Calculations on tetragonal Al2ZnNi3 (P4/mmm) with r2SCAN meta-GGA yield a ΔEf of -0.55 eV atom⁻¹.

With DFT-LDA, we obtain for orthorhombic Ti3ScSi2 (Fmm2) a near-Fermi-level density of states (DOS, window half-width ≈ 0.2 eV) of 0.970 states/eV per atom.

With DFT-LDA, we obtain for Pt2Al3 (P-3m1) a cell volume per atom of 15.6 Å^3/atom.

With PET-OMAD-S (machine-learned potential), we obtain for monoclinic Pb2Te3 (C2/c) a G_VRH of 14.43 GPa, a VRH Young's modulus of 37.36 GPa, a Voigt-Reuss-Hill Poisson ratio ν_VRH of 0.294, an isotropic aggregate VP of 2.481 km/s, a speed of sound (shear waves, polycrystal) of 1.339 km/s and a Debye temperature from elastic constants of 138.9 K.

With r2SCAN+rVV10, we obtain for monoclinic C6H14O5 (C2) (at 3 GPa) an effective mass of electrons of 2.73 m_0.

With vdW-DF, we obtain for Mn3IrRhSe8 (Cm) (at 2 GPa) (remark: not the ground state) a net spin moment of 0.77 μB/atom.

Calculations on tetragonal Cd4CuPd5 (P4/mmm) (+4.5% uniaxial strain along [110], other dimensions held) with r2SCAN meta-GGA yield an avg. NN distance rNN of 2.756 Å, a distance from palladium to the closest atom in its first coordination shell of 2.599 Å and a longest Pd–neighbour distance in the first coordination sphere of 3.119 Å.

With SevenNet-l3i5 (machine-learned potential), we obtain for orthorhombic Ir3FeHf2 (Cmmm) (-0.75% uniaxial strain along [001]) a cell volume per atom of 16.1 Å^3/atom.

Calculations on monoclinic AuCuBa2As2 (C2/m) with DFT (PBEsol) yield a cell volume per atom of 25.5 Å^3/atom.

Calculations on tetragonal Co5Y2P2 (P4/mmm) (+1.5% biaxial strain in the (001) plane) with MGGAC (remark: doubtful: the run may have ended in a false, metastable or unconverged electronic or spin state) yield a near-Fermi-level density of states (DOS, window half-width ≈ 0.2 eV) of 0.704 states/eV per atom, a spin polarization near the Fermi level of -34.72 % and a maximum local spin moment of 1.553 μ_B.

Calculations on TaCoNiTi (F-43m) with MS2 (remark: doubtful: the cells may be in different spin or electronic states, so their differences needn't come from the stated change) yield a cell volume per atom of 13.9 Å^3/atom.

With DFT-LDA, we obtain for trigonal Sn2Cu4Ni5Sb (P3m1) a near-Fermi-level density of states (DOS, window half-width ≈ 0.4 eV) of 0.563 states/eV per atom.

With DFT-LDA, we obtain for tetragonal Pt3Ge (I4/mcm) (at 3 GPa) (remark: doubtful: the average over energy may be far from the value at the Fermi level itself, and can even change the other way) a near-Fermi-level density of states (DOS, window half-width ≈ 0.2 eV) of 0.258 states/eV per atom.

Calculations on orthorhombic CoIrRu (Pmm2) with PET-OMat-S (machine-learned potential) yield a ΔEf of 0.07 eV atom⁻¹.

With r2SCAN meta-GGA, we obtain for tetragonal Ga5NiLu (P4/mmm) (+4.5% biaxial strain in the (001) plane) a cell volume per atom of 17.6 Å^3/atom.

Calculations on trigonal Bi2Cd (P-3m1) with HSE06 hybrid DFT yield a ΔEf of 0.09 eV atom⁻¹.

With HSE06 hybrid DFT, we obtain for Cu3IrIn8 (Pm-3m) (at 1.5 GPa) a theoretical energy band gap of 0.00 eV.

Calculations on ScV2Ga4 (I4/mmm) (at 8 GPa) with TM yield a cell volume per atom of 14.4 Å^3/atom.

With r2SCAN+SOC, we obtain for monoclinic Fe5Si (C2/m) (spins ferromagnetic) a net spin moment of 2.07 μB/atom.

Calculations on Cs2TlCl3 (Immm) (on the lattice of Cs2TlBr3) with HSE06 hybrid DFT yield a theoretical smallest direct gap of 5.158 eV.

With HSE12, we obtain for hexagonal Re3Se2Te4 (P-6m2) a theoretical energy band gap of 0.00 eV.

Calculations on hexagonal Sn3Pd2 (P6_3/mmc) (-3% biaxial strain in the (10-10) plane) with r2SCAN meta-GGA yield a c-axis lattice parameter of 12.73 Å, a ρ_calc of 8.978 g cm⁻³, an avg. NN distance rNN of 2.716 Å, a distance from tin to the closest atom in its first coordination shell of 2.683 Å, a longest Sn–neighbour distance in the first coordination sphere of 3.553 Å and an εzz (z normal to the (10-10) plane) of 3.951 %.

With DFT (PBEsol), we obtain for monoclinic Pd4NbTi (C2/m) a ρ_calc of 10.44 g cm⁻³, an avg. NN distance rNN of 2.737 Å, a unit-cell parameter a of 4.732 Å, a cell parameter along the b axis of 8.386 Å, a c-axis lattice parameter of 4.730 Å and a lattice angle β of the conventional cell of 106.3 °.

Calculations on monoclinic Al2GaYN4 (C2/m) with r2SCAN meta-GGA (remark: doubtful) yield a harmonic average of the effective mass of holes over crystal directions of 0.484 m_0.